CoPtSi2Zr (F222, No. 22) by OFR2 (remark: doubtful: it includes the strain energy of another functional's geometry) => ΔHf -0.83 eV atom⁻¹
KNbO6Ti2 (C2/m, No. 12) by DFT-r2SCAN => mean first-shell distance ⟨R⟩ for the Ti site 2.277 Å